Calculated properties

[DFT-HSE06] an O vacancy in a stack of amorphous Al2O3 between TaN(001) electrodes, 3.9 Å from the electrode's outer plane at interface 1, in the amorphous Al2O3, at a site bonded to 4 Al, 8.0×10¹³ per cm² (remark: one site in one model; includes another atom's leaving its site): electron transfer to the electrode from the defect (QTAIM/Bader), number of electrons = 0.00, shortest Al–Al interatomic distance across the vacancy = 2.86 Å
[DFT-PBEsol] rutile TiO2/SnO2 (001) superlattice, 1 and 1 cation planes in turn, stress-free, space group Cmm2, the ideal rutile cell's axes a ≤ b, single domain at 0 K and fixed strain (remark: the same calculation in r2SCAN+rVV10 missed its lab check; undoped rutile TiO2 comes out much too soft): effective dielectric permittivity across the layers for a field swing of ±1 MV/cm = 44.9, polarization induced by 1 MV/cm (normal to the layers, in the stiffer sense) = 3.28 μC/cm², energy density stored at 1 MV/cm (normal to the layers, in the stiffer sense) = 1.58 J/cm³, polarization induced by 1 MV/cm (normal to the layers, in the softer sense) = 4.49 μC/cm², energy density stored at 1 MV/cm (normal to the layers, in the softer sense) = 2.41 J/cm³
[ωB97M-V/SMD//B3LYP-D4 with 12 explicit outer waters] the aqueous equilibrium [Ru(H2O)6]³⁺ + C2O4²⁻ ⇌ [Ru(C2O4)(H2O)4]⁺ + 2 H2O, ligand, in any protonation state: oxalate (remark: this method missed its lab check; the method's mean absolute error on like measurements is 1.8 log units): common logarithm of the equilibrium binding constant at 25 °C = 12.3, standard reaction Gibbs energy at 25 °C = -70.4 kJ/mol
[r2SCAN+rVV10] OH-terminated amorphous SiO2 (4.1 OH nm⁻²), reaction O-H* + MoCl5 → O-MoCl4* + HCl at a full inhibitor layer of pinacolborane (bound by HBpin + H* → BC6H12O2* + H2; 2.8 per nm²), surface cell area 1.45 nm² (remark: one patch of a glass that a learned potential made; the reference layer relaxed to a lower form; the slab has a lower form): Bader charge of the reacting O atom at the transition state = -1.40 e, Bader charge of the reacting H atom at the transition state = 0.47 e, Bader charge of the reacting Mo atom at the transition state = 2.18 e, Bader charge of the reacting Cl atom at the transition state = -0.43 e
[DFT-r2SCAN] orthorhombic IrSi (Pnma, #62), free-standing [001] nanowire (d = 0.42 nm), 6 atoms per unit cell, composition Ir3Si3 (remark: partly reconstructed from the ideal cut; magnetic here, unlike the bulk, perhaps spuriously): max. site magnetic moment = 0.35 μ_B, lowest signed atom-resolved magnetic moment (positive along the largest moment) = 0.01 μ_B, signed sum of atomic magnetic moments in the 6-atom cell = 0.72 μ_B
[a mean-field microkinetic model on optB88-vdW//rev-vdW-DF2 (worse than guessing on published processes)] thermal Ru ALD on Ru(0001) using CpRu(CO)2Me and CH3CH2OH, doses: 10 Pa for 2 s then 100 Pa for 10 s, with 5 s purges (remark: this model missed its lab check; the model has no sink for the precursor's carbon, so any that stays limits growth; no growth of Ru, with solid C favoured; that may be false, as this functional puts deposition too far uphill): net GPC (Ru, 100 °C) = 0.00 atoms/nm², net GPC (Ru, 200 °C) = 0.00 atoms/nm², net GPC (Ru, 300 °C) = 0.00 atoms/nm², net GPC (Ru, 400 °C) = 0.00 atoms/nm²
[LAK + Boltzmann transport] ScAl(110) (CsCl type) + 0.5 ML self-adatoms (random lattice sites), mean value from 2 model surfaces, 128 Å² per periodic surface cell (remark: the same calculation in r2SCAN missed its lab check on pure metals; the bare face reconstructs in this cell): drift-momentum loss fraction 1 − p on electron scattering (specular = 0) = 0.539, surface-scattering contribution to the resistivity–thickness product per surface, thick-film limit, averaged over current directions = 20.73 μΩ cm nm, thickness-normalised excess resistivity Δρ·d for one surface of a thick film, current in the [001] direction = 22.73 μΩ cm nm, thickness-normalised excess resistivity Δρ·d for one surface of a thick film, current in the [1-10] direction = 18.78 μΩ cm nm
[r2SCAN+rVV10] perovskite compound SrTiO3, (001) film at +2% biaxial strain, space group Ima2 (remark: not checked against measurements): strain energy relative to the unstrained cell = 34.2 meV per formula unit, average in-plane stress σ_avg (> 0 for tension) = 4.4 GPa
[DFT-r2SCAN] monoclinic ZrO2 (P21/c), vacancy of O next to a vacancy of Zr, charge -2, on the O site with 3 Zr at 2.05 to 2.16 Å, atom: Zr with 7 O at 1.94 to 2.36 Å, 3.9 Å from the defect: ground-state partial charge on zirconium from Bader analysis = 2.61 e, defect-induced change in the Bader charge on zirconium = -0.05 e
[B2GP-PLYP-D3(BJ)//ωB97X-D3(BJ)] gas-phase dissociative electron attachment e⁻ + CdMe2 → CdMe⁻ + CH3 (remark: not checked against measurements): E_th (thermochemical, 0 K) = 1.70 eV
[ωB97X-D3(BJ)] gaseous Ir(NH2NH)F5 (remark: spin-contaminated): dipole moment = 10.39 D
[DFT-HSE06] vacant O site in amorphous In–Ga–Zn oxide (In:Ga:Zn = 5:1:6), mean value over the sites (remark: a learned potential made the glass; probably too shallow; leaves out levels buried in the valence band, so may be too shallow; some of its traps are shallow in r2SCAN, and may ionise in a larger cell): filled Kohn-Sham defect level relative to the conduction band minimum, charge 0 = -0.99 eV
[LAK on r2SCAN geometries] amorphous In-Ga-Zn oxide (In:Ga:Zn = 2:1:2), Zn atom (bonded to 4 O; 3.61 Å from the defect) at interstitial H (charge +1; as a hydroxyl; nearest metals Ga at 2.3 Å, Ga at 2.5 Å, Zn at 2.7 Å, Ga at 3.3 Å and In at 3.3 Å) (remark: such values missed their lab check; a learned potential made the glass; includes a lasting rearrangement of the glass): ⁶⁷Zn quadrupole coupling C_Q (eQV_zz/h) = 17.9 MHz
[r2SCAN+rVV10] short-circuited TiN(111)/wz-Zn0.67Mg0.33O(0001)/TiN(111) heterostructure with each electrode terminated by its N plane, single-domain film of 8 cation layers, zigzag-chain ordering of the minority cation, abrupt interfaces, rocksalt TiN coherently strained to the film (remark: not checked against measurements): mean out-of-plane polar cation–anion off-centring in the bulk material = 0.61 Å
[r2SCAN+rVV10] tetragonal (P42/nmc) ZrO2:Y with Y at a cation-site fraction of 6.25% and compensating V_O at an O-site fraction of 1.56%, coherent with the (111) plane of the polar phase at +3% biaxial strain, in its own most stable orientation, one SQS supercell (Zr30Y2O63) (remark: this method missed its lab check; the tetragonal cell is distorted, and is tetragonal only on average): mean static relative permittivity at constant strain = 44.0, static permittivity normal to the film at fixed strain, with its fourfold axis at about 55° to the film's normal = 25.9, lowest eigenvalue of the clamped static dielectric tensor = 20.7, intermediate principal static dielectric constant (strain-clamped) = 36.8, largest principal static relative permittivity ε^S = 74.4
[r2SCAN-D4//ωB97X-D3(BJ)] gas-phase dissociative ionization e⁻ + Ru(allyl)Br(CO)3 → Ru(allyl)(CO)3⁺ + Br + 2 e⁻ (remark: not checked against measurements): E_th (thermochemical, 0 K) = 9.86 eV